Calculated properties

rutile tin dioxide (No. 136), strained +3.6% in shear between [001] and [110] by r2SCAN → strain energy 4.868 meV per atom, shear stress σ<sub>s</sub> 3.586 GPa
Ag2CdGeO4 (I-4) by r2SCAN → heat of formation -1.03 eV per atom
zirconium monosilicide (No. 225) by PBEsol → DOS within ~0.2 eV of E<sub>F</sub> 0.248 states/eV per atom, mean Fermi velocity ⟨v<sub>F</sub>⟩ 4.484 10⁵ m/s, Voigt–Reuss–Hill shear modulus 48.07 GPa, Young's modulus (Voigt–Reuss–Hill average) 127.4 GPa, C<sub>11</sub> 291.3 GPa, C<sub>12</sub> 36.27 GPa
YGe<sub>3</sub> (No. 63), +0.8% equibiaxial strain in (010) by PBEsol → lowest q = 0 optical phonon frequency ν<sub>opt</sub> (minus sign if imaginary) 57.70 1/cm
HfNb<sub>3</sub>Zn<sub>4</sub> (No. 139) by PBEsol → C<sub>33</sub> 203.1 GPa, C<sub>44</sub> 119.8 GPa, VRH Poisson's ratio 0.315, polycrystalline longitudinal sound velocity 4.979 km s⁻¹, shear sound speed (polycrystalline) 2.586 km s⁻¹, elastic-constant Debye temperature T<sub>D</sub> 342.5 K
YSi<sub>2</sub>TaO<sub>8</sub> (No. 119) by PET-OMAD-S (machine-learned potential) → lowest q = 0 optical phonon frequency ν<sub>opt</sub> (minus sign if imaginary) 121.3 1/cm, Tr(κ<sub>L</sub>)/3 at 300 K 13.05 W/mK, κ<sub>lat</sub> ⊥ c at 300 K 11.40 W/mK, lattice thermal conductivity in the c direction at 300 K 16.33 W/mK, average lattice thermal conductivity of the isotopically pure crystal at 300 K 13.06 W/mK
Ga<sub>8</sub>P<sub>7</sub>As (No. 216) by r2SCAN (remark: without LO-TO splitting) → highest Γ-point phonon frequency 369 1/cm
AlClIBr (No. 1) by MACE-MPA-0+D3(BJ) (machine-learned potential) → Voigt–Reuss–Hill shear modulus 7.56 GPa, Young's modulus (Voigt–Reuss–Hill average) 19.85 GPa, Γ-point frequency of the computational cell's topmost phonon branch 370.6 1/cm, alloy formation enthalpy from the P1 parent compounds AlClBr<sub>2</sub> and AlClI<sub>2</sub> 8.231 meV per atom, VRH Poisson's ratio 0.313
AgAu<sub>2</sub>TeSe<sub>3</sub>I (No. 8) by r2SCAN → calculated min. direct gap 0.971 eV
CsLiGeF<sub>6</sub> (No. 149), -3% equibiaxial strain in (0001) by HISS → lowest q = 0 optical phonon frequency ν<sub>opt</sub> (minus sign if imaginary) 50.88 1/cm
Rb<sub>2</sub>SeCl<sub>4</sub>IBr (No. 107), -1.2% equibiaxial strain in (110) by PBEsol → mean atomic volume 30.3 A^3/atom
Sn<sub>2</sub>Si (No. 12) by r²SCAN+SOC → DOS within ~0.4 eV of E<sub>F</sub> 0.095 states/eV per atom
CoPdNi<sub>4</sub> (No. 10) by r2SCAN → mean atomic volume 11.4 A^3/atom
TaNi (No. 129) by HISS → mean atomic volume 14.1 A^3/atom
Sr<sub>2</sub>SeTe (No. 123) by vdW-DF2 → heat of formation -2.00 eV per atom
NiPt (No. 221), fixed NiAl cell by r2SCAN (remark: without LO-TO splitting) → highest Γ-point phonon frequency 265 1/cm
TiTaW<sub>2</sub>Mo<sub>4</sub> (No. 166) by rVV10 (remark: doubtful: it includes the strain energy of another functional's geometry) → heat of formation -0.11 eV per atom
KLuPo<sub>2</sub> (No. 194) by SG4 (remark: doubtful) → average ε<sub>∞</sub> 8.524, static refractive index n(0) averaged over directions 2.920
ZrCdGa<sub>2</sub> (No. 123) by r2SCAN → heat of formation -0.42 eV per atom
CaMg2CdO4 (Cmmm) by AFQMC → cohesive energy (E<sub>coh</sub>) 4.628 eV per atom
ZrTiBSe (No. 187) by LAK → mean atomic volume 16.4 A^3/atom
AgHg2BS4 (I-4), on the lattice of AgHg2BSe4 by mBJ → calculated min. direct gap 0.864 eV
GePb<sub>2</sub>C<sub>2</sub>Sn (No. 156) by PET-OMat-S (machine-learned potential) → B<sub>0</sub> 56 GPa
CsK<sub>2</sub>InCl<sub>6</sub> (No. 146) by r²SCAN+rVV10+SOC → mean atomic volume 33.5 A^3/atom